Computed values

Formula	Symmetry	System	Functional	Remark	Result
Hf3 Sc2 Zn1	P4/mmm, #123	-	DFT-PBEsol	-	theoretical band gap 0.00 eV
As1 Cd1 Lu1 S1	R3m, #160	-	DFT-PBEsol	-	second-order elastic constant C13 43.11 GPa; second-order elastic constant C33 87.10 GPa; second-order elastic constant C44 7.54 GPa; Poisson's ratio (Hill) 0.404; longitudinal wave speed cL in a polycrystal 3.357 km s⁻¹; transverse sound velocity vt of the polycrystalline aggregate 1.345 km s⁻¹
Cd2 Mg3 O6 Zn1	Amm2, #38	-	rVV10	without LO-TO splitting	highest phonon wavenumber at q = 0 (without LO–TO splitting) 563 cm⁻¹
Nb1 Ti1 Zn2	P4/mmm, #123	[100] axis strained uniaxially by -1%	DFT-r2SCAN	-	unit cell dimension c 3.920 angstrom; ρ_calc 7.309 g cm⁻³; ⟨dNN⟩ 2.779 angstrom; shortest bond length from Ti to its first coordination sphere 2.779 angstrom; distance from Ti to its farthest first-shell neighbor 2.805 angstrom; average Poisson strain 0.355 %
zincblende SiGe	-	-	DFT-PBEsol	-	theoretical min. direct gap 1.621 eV
Br1 Cs3 H3 K1	Pmmm, #47	-	DFT-r2SCAN	doubtful: the cell and its end members may not have kept one structure	mixing energy relative to Cs₄H₃Br and K₄H₃Br in the Pmmm structure 24.60 meV atom⁻¹
zircon-type yttrium arsenate	-	-	DFT-r2SCAN	-	average lattice thermal conductivity at 300 K 13.30 W/m-K; phonon thermal conductivity perpendicular to the c-axis at 300 K 11.17 W/m-K; κph ∥ c at 300 K 17.56 W/m-K; κl,avg (300 K, no isotope scattering) 13.31 W/m-K
TaO	P4/nmm	-	DFT-PBEsol	doubtful: the cell is unstable against strain in DFT	second-order elastic constant C11 442.5 GPa; second-order elastic constant C12 324.7 GPa; second-order elastic constant C13 175.8 GPa; second-order elastic constant C33 343.9 GPa; second-order elastic constant C44 -87.07 GPa